Crystal & System & Theory & Remark & Surface deformation energy [eV] & Molecular deformation energy on adsorption [eV] & Interaction energy between the distorted adsorbate and distorted surface [eV] & E_c^nl contribution to E_ads [eV] \\
\hline
MoF6 on β-Si3N4(0001) (6.0 F/nm², 6.0 NH/nm²) & coverage 0.67 × 10¹⁴ cm⁻², molecular state & r2SCAN+rVV10 & the gap nearly closes, so it's sensitive to the cell and method & 0.01 & 0.02 & -0.43 & -0.25 \\